Computed values

Within LDA, Nd/Al co-doped SrTiO₃ perovskite (1 Nd replacing Sr and 1 Al replacing Ti per 8 f.u.) (one special quasirandom structure, stress-free) (remark: not checked against measurements) is found to have an excess energy over a mechanical mixture of 0.875 perovskite SrTiO₃ and 0.125 perovskite NdAlO₃ of 33.9 meV per formula unit.
An O atom (neighbours Ga at 1.86 Å (which has 4 O), In at 2.05 Å (4 O), In at 2.37 Å (6 O); 2.42 Å from the defect) at an O vacancy (charge 0; the missing O was bonded to 2 In and 1 Ga; nearest metals In at 1.6 Å, Ga at 1.6 Å, In at 2.3 Å, In at 3.2 Å and Ga at 3.5 Å) in amorphous In-Ga-O with In:Ga = 3:1 (broadening = 1 eV, energy calibrated to expt. ZnO peak) was studied in LAK with a full core hole on r2SCAN geometries (remark: such values missed their lab check; a learned potential made the glass), where its leading-edge position of the O K-edge XAS at σ_abs = 0.25 Mb equals 530.84 eV, its spectral centroid E_c of the oxygen K-edge absorption in the range 528 to 548 eV equals 538.43 eV, its X-ray absorption peak energy E_p (O K edge, 1st of 4 peaks) equals 531.7 eV, its energy of the 2nd of 4 peaks in the O K-edge XANES equals 534.0 eV, its energy of the 3rd of 4 absorption maxima at the oxygen K edge equals 537.3 eV and its O K-edge XAS peak position (4th of 4 peaks) equals 540.4 eV.
Within r2SCAN, an O atom (bonded to 1 Ga and 2 Zn; 2.68 Å from the defect) at interstitial H (charge -1; as a hydroxyl; nearest metals Zn at 2.4 Å, Zn at 2.5 Å, Ga at 2.6 Å, Zn at 2.7 Å and Ga at 3.2 Å) in amorphous Ga-Zn oxide (Ga:Zn = 1:2) (remark: such values missed their lab check; a learned potential made the glass; the structure isn't a minimum in HSE06; metals trap two of the electrons, and in HSE06 such forms are almost never as stable as charge +1; includes a lasting rearrangement of the glass) is found to have an oxygen-17 quadrupolar coupling C_Q of 5.67 MHz and an asymmetry parameter η of the electric field gradient tensor of 0.58.
Within r2SCAN+rVV10, an isolated Al adatom on strained Rh(111) (in-plane ε_xx = ε_yy = −3%) (remark: not checked against measurements; the slab's magnetism may be an artefact) is found to have an E_a for hopping along the fast-diffusion direction of 0.171 eV.